Simulation summary

BiSbSTe$_{2}$ (R3m, #160), 2D slab, layer count 1
functional: optB86b-vdW
remark: doubtful
conduction band minimum below the vacuum level: 4.12 eV

InAlPAs (R3m), (11-20) surface, 4.1 Å film
functional: PBE
conduction band minimum below the vacuum level: 3.79 eV

ordered In$_{0.5}$Ga$_{0.5}$Te, 2D slab
functional: HSE06
conduction band minimum below the vacuum level: 3.58 eV

orthorhombic PbO, 2D slab, layer count 1
functional: r2SCAN+rVV10
conduction band minimum below the vacuum level: 1.92 eV

In2AlGaSe2Te2 (Pm), sheet, 2 layers
functional: HSE06@PBE
remark: doubtful
conduction band minimum below the vacuum level: 4.60 eV

ordered AlAs$_{0.25}$Sb$_{0.75}$ (Cm, #8), (010) face, 10.7-Å-thick slab
functional: PBEsol
conduction band minimum below the vacuum level: 4.49 eV

hexagonal Y2O2S (P-3m1), (11-20) surface, 7.5 Å film
functional: vdW-DF-cx
conduction band minimum below the vacuum level: 1.79 eV

zinc blende CuCl (F-43m, #216), (110) face, 9.4-Å-thick slab
functional: PBE
conduction band minimum below the vacuum level: 3.57 eV